Simulation summary

compound & space group & case & functional & remark & E_surf [J m-2] \\
\hline
Ge5Si3C2 & Imm2 & (010) surface, 5.4 Å film & HISS & doubtful: it includes the strain energy of another functional's geometry & 1.20 \\
Al3RuSn2Y3(10-10) & P-62m & 6.2 Å thick film & HSE06 hybrid DFT & doubtful: it includes the strain energy of another functional's geometry & 1.22 \\
Fe13Si2 & C2/m & (100) surface, 11.3 Å film & HSE06 hybrid DFT & doubtful: it includes the strain energy of another functional's geometry & 2.05 \\
TiV3 & Cmcm & (001) surface, 6.3 Å film & vdW-DF-C09 & doubtful: it includes the strain energy of another functional's geometry & 2.73 \\
Ir4CuAl5 & P4/mmm & (110) surface, 6.3 Å film & HSE06 hybrid DFT & doubtful: it includes the strain energy of another functional's geometry & 2.06 \\
F6PbZr(110) & Cmme & 15.6 Å thick film & vdW-DF-C09 & doubtful: it includes the strain energy of another functional's geometry & 0.55 \\
AlBaPdSi2(100) & I-4m2 & 4.3 Å thick film & DFT-LDA & doubtful: it includes the strain energy of another functional's geometry & 1.12 \\
O4TaZr(001) & P21/c & 5.3 Å thick film & r2SCAN meta-GGA & - & 1.30 \\
CuScSrTe3(110) & Cmcm & 8.0 Å thick film & HSE06 hybrid DFT & - & 0.47 \\
HgTe2Zn(110) & I-42d & 8.9 Å thick film & SevenNet-0 (machine-learned potential) & - & 0.13 \\
MoO6Sc2(001) & P42/mnm & 13.9 Å thick film & r2SCAN meta-GGA & - & 1.46 \\
SrMg2Rh & Cmcm & (001) surface, 4.0 Å film & DFT-LDA & doubtful: it includes the strain energy of another functional's geometry & 0.86 \\
Mg4YPt2 & P42/mnm & (001) surface, 6.7 Å film & HSE06 hybrid DFT & doubtful: it includes the strain energy of another functional's geometry & 1.12 \\
CaCl6SbTl(11-20) & P312 & 14.0 Å thick film & DFT (PBEsol) & - & 0.19 \\
TiCo2NiSi2 & P21/m & (010) surface, 7.3 Å film & mBEEF & doubtful: it includes the strain energy of another functional's geometry & 2.51 \\
Al3Co2Ni(11-20) & P3m1 & 4.0 Å thick film & PET-OMat-S (machine-learned potential) & - & 1.64 \\
F6PbZn(10-10) & R-3 & 4.6 Å thick film & vdW-DF3-opt2 & doubtful: it includes the strain energy of another functional's geometry & 0.58 \\
AlCu3Ni4(100) & I4/mmm & 3.6 Å thick film & SevenNet-0 (machine-learned potential) & - & 1.90 \\
CoLaPdSb2(110) & P4/nmm & 9.0 Å thick film & r2SCAN meta-GGA & - & 0.98 \\
As2NiRb2(100) & Cmcm & 13.5 Å thick film & DFT (PBEsol) & - & 0.29 \\
Pb6Se5Te(010) & C2/m & 19.6 Å thick film & revTPSS & doubtful: it includes the strain energy of another functional's geometry & 0.41 \\
NSnTi2(11-20) & P63/mmc & 6.3 Å thick film & HSE03 & doubtful: it includes the strain energy of another functional's geometry & 1.57 \\
Br2In(001) & Pnna & 15.5 Å thick film & r2SCAN+SOC & doubtful: it includes the strain energy of another functional's geometry & 0.05 \\
FrAgF5 & C2/m & (100) surface, 13.3 Å film & HSE06 hybrid DFT & doubtful: it includes the strain energy of another functional's geometry & 0.08 \\